First-principles data

## reaction Ru(chd)(CO)3* → Ru(CO)3* + chd* on Ru/Si-terminated CsCl-type RuSi(110), chd: 1,3-cyclohexadiene
harmonic transition-state theory on RPBE//rev-vdW-DF2 results
remark: the path may rise further; only an estimate, as no saddle converged; the reactant is unbound in this method, so this means little
200 °C forward rate constant, log10(k/s⁻¹): 5.3
300 °C forward rate constant, log10(k/s⁻¹): 6.5
400 °C forward rate constant, log10(k/s⁻¹): 7.3

## otherwise H-covered Si(001)-(2×1) with SB steps (rebonded), reaction Si3H8(g) → SiH(SiH3)2* + H* (dissociative adsorption) at the two atoms of the upper terrace's last dimer (bare Si and bare Si), 4.73 nm² cell
transition-state theory on r2SCAN+rVV10 results
remark: this method missed its lab check on barriers
log10 of the number of barrier crossings per second per free site from the gas at 1 Torr, 400 °C: 2.1
log10 of the number of barrier crossings per second per free site from the gas at 1 Torr, 600 °C: 1.8
log10 of the number of barrier crossings per second per free site from the gas at 1 Torr, 800 °C: 1.6
log10 of the number of barrier crossings per second per free site from the gas at 1 Torr, 1000 °C: 1.6
log10 of the rate constant in s⁻¹ from the adsorbed state at 400 °C: 10.8
log10 of the rate constant in s⁻¹ from the adsorbed state at 600 °C: 11.1

## aqueous [Hg(C2H3O2)(H2O)3]⁺, roughly trigonal bipyramidal, singlet, ligand bound by 2 carboxyl O; ligand, in any protonation state: acetate
ωB97M-V/SMD//B3LYP-D4 with no outer waters results
ε_HOMO: -10.437 eV
LUMO energy (may be a diffuse state): -0.370 eV
implicit solvation energy: -353.4 kJ/mol
dipole moment relative to the centre of mass: 11.92 D

## InGaZnO4 (No. 10), vanadium incorporated on the gallium sublattice, with its cations ordered, in its lowest form at each charge
DD-r2SCAN results
remark: the supercell may bias an open shell's anisotropy; not checked against measurements
slope of the defect formation energy versus biaxial strain in the (001) plane (tensile positive) for charge state 0: -19 meV/%
formation energy change per unit tensile strain under [100] uniaxial stress, defect charge 0: 1 meV/%

## BN/NbSi2(10-12) (Si-terminated)
optB88-vdW//rev-vdW-DF2 results
remark: the same calculation in rev-vdW-DF2 missed its lab check
formation energy referenced to gas-phase BH3, NH3 and H2: -1.41 eV

## gaseous HfCp2Cl⁻, singlet, anion of: chlorobis(cyclopentadienyl)hafnium
ωB97X-D3(BJ) results
energy of zero-point vibrations: 4.557 eV

## Ta(HI)(NH)I2(ads) → Ta(NH)I2(ads) + HI(ads) on ε-TaN(10-11) (N termination)
optB88-vdW//rev-vdW-DF2 results
remark: the same calculation in rev-vdW-DF2 missed its lab check; only an estimate, as no saddle converged
transition-state energy relative to the adsorbed reactant: 0.07 eV

## the gas-phase ligand exchange MoOCl4 + Al(CH3)3 → MoO(CH3)Cl3 + Al(CH3)2Cl
r2SCAN-D4//ωB97X-D3(BJ) results
remark: not checked against measurements
enthalpy of the singlet transition state for step 2 of 2 relative to the separated reactants at 298 K: -36.1 kJ/mol

## HfF4 (100) surface, reaction HfBr3* + F* + SiBr4(g) → HfBr4* + SiFBr3(g) at a top Hf atom (originally bonded to 6 F), 1.52 nm² cell
r2SCAN+rVV10 results
remark: not checked against measurements; a state may be metastable
ΔE_uptake of the ligand: 0.59 eV

## Sr-doped antipolar orthorhombic Pbca Hf0.5Zr0.5O2 with 3.12% Sr on the cation sites and 1.56% charge-compensating O vacancies on the O sites, stress-free, one quasi-random Zr16Hf15SrO63 cell
PBEsol results
remark: not checked against measurements
calculated band-gap energy (counting any defect levels): 3.91 eV

## formation of RhH(NH2)Cl(CO)2 from RhCl(CO)2 and NH3 by gas-phase oxidative addition
transition-state theory with Eckart tunneling on PW6B95-D3(BJ)//ωB97X-D3(BJ) results
remark: the same calculation in ωB97M-V missed its lab check on rates; may be far slower at low pressure; the pair may be trapped as a complex
decadic logarithm of the reaction rate constant in cm³ per molecule per second at 100 °C in the high-pressure limit: -22.8
decadic logarithm of the reaction rate constant in cm³ per molecule per second at 200 °C in the high-pressure limit: -20.9
decadic logarithm of the reaction rate constant in cm³ per molecule per second at 300 °C in the high-pressure limit: -19.6
decadic logarithm of the reaction rate constant in cm³ per molecule per second at 400 °C in the high-pressure limit: -18.6

## glassy Zr2Al2O7, reaction Al-O + NH3 → Al-NH2 + H-O of one molecule with one Al-O bond, at one 1.85 Å bond picked as typical, with the attacked Al bonded to 6 O, and the leaving O to 2 Al and 1 Zr at angles of 111° and 114° to the bond, with the molecule beside it, before it reacts
r2SCAN+rVV10 results
remark: a learned potential made the glass; other bonds change too
distance between the attacked Al and the leaving O: 1.92 Å
Al–N distance (attacked atom to the molecule's N): 1.93 Å
d(N_molecule–H_transferred): 1.04 Å
leaving O–transferred H separation: 1.75 Å

## single oxygen vacancy near the interface between (100)-oriented orthorhombic Hf0.5Zr0.5O2 and the amorphous Al2O3 beneath it, 0.0 Å into the amorphous Al2O3 from interface 1, at a site bonded to 2 Al + 1 Hf + 1 Zr
HSE06 results
remark: one site in one model; a lower structure may be missing; this method missed its lab check
Hubbard U of the defect level, U_eff, with q = +1 as the middle charge state: 0.26 eV

## F–Ca pair (neutral atoms, isolated), lowest electronic state found, spin-unrestricted
scalar-relativistic r2SCAN results
expectation value of S² at a separation of 0.4 Å: 3.75
expectation value of S² at a separation of 0.45 Å: 3.75
expectation value of S² at a separation of 0.5 Å: 3.75
expectation value of S² at a separation of 0.6 Å: 1.26
expectation value of S² at a separation of 0.7 Å: 0.75
expectation value of S² at a separation of 0.8 Å: 0.75

## Cu(111) (clean surface), hydridodimethylaluminium adsorbed, 0.88 nm² cell
transition-state theory on rev-vdW-DF2//r2SCAN+rVV10 results
remark: this method missed its lab check on desorption
Arrhenius activation energy of molecular desorption at 250 °C: 1.30 eV
log10 of the rate coefficient for molecular desorption in s⁻¹ at 150 °C: 1.2
log10 of the rate coefficient for molecular desorption in s⁻¹ at 250 °C: 4.2
log10 of the rate coefficient for molecular desorption in s⁻¹ at 350 °C: 6.2
log10 of the rate coefficient for molecular desorption in s⁻¹ at 450 °C: 7.6

## amorphous indium gallium zinc oxide with an atomic ratio of In:Ga:Zn = 4:2:3, O atom (bonded to 1 In and 2 Zn; 3.81 Å from the defect) at an O vacancy holding one H (charge +1; as H on metal; the missing O was bonded to 2 In and 2 Zn; nearest metals Zn at 1.8 Å, Zn at 1.9 Å, In at 2.0 Å, In at 2.6 Å and In at 3.7 Å)
r2SCAN results
remark: not checked against measurements; a learned potential made the glass; without the cell's charged background, about 0.2 eV higher per unit of positive charge; with the core hole its sign may differ
O 1s BE shift (initial state only) vs. mean O BE of the defect-free film: 0.14 eV
initial-state O 1s core-level binding energy shift relative to the same atom in the defect-free structure: 0.00 eV